Calculated properties

BeZn2Se3 in Immm | DFT-PBEsol | density 6.094 g/cm³ | mean distance to the nearest neighbour 2.527 Å | lattice constant a 3.607 Å | lattice constant b 5.175 Å | lattice constant c 11.00 Å | mean distance from the Be site to its 6 nearest neighbours 2.506 Å
MoSSe in P-6m2, -0.75% biaxial strain in the (0001) plane | PBE+D3(BJ) | lowest optical phonon at the zone centre (negative if imaginary) 34.67 cm⁻¹
Co5Ge2Si3 in P4/mmm, +1% equibiaxial strain in (001), other strain components zero | DFT-PBE | magnetic moment 0.31 μB/atom
GePb2C2Sn in P3m1 | DFT-PBE | density of states within about 0.2 eV of the Fermi level 0.434 states/eV per atom
NbTaSe3 in P21/m, +1.5% axial strain in the [010] direction | PET-OMAD-S (machine-learned potential) | energy relative to the unstrained cell 1.237 meV/atom | uniaxial stress, positive in tension 1.393 GPa
Ti2WNbO8 in Pm, (001)-plane biaxial strain: -1% | PET-OMat-S (machine-learned potential) | volume 11.4 Å³/atom
Sc2In2Al3N7 in R3m | DFT-r2SCAN | electron effective mass 0.59 m_e
AlGa3In3Sb7 in R3m, -2% axial strain in the [0001] direction | LAK | volume 33.3 Å³/atom
VWS2Te2, nanosheet | DFT-r2SCAN | magnetic moment 0.10 μB/atom
AlGaNP in R3m, under 5 GPa pressure | DFT-r2SCAN (remark: without LO-TO splitting) | highest zone-center phonon 581 cm-1
WTa4C5 in R-3m | DFT-PBE | density of states within about 0.2 eV of the Fermi level 0.339 states/eV per atom
Ge6SiO8 in P63mc | DFT-PBE (remark: doubtful: it includes the strain energy of another functional's geometry) | formation energy -1.38 eV/atom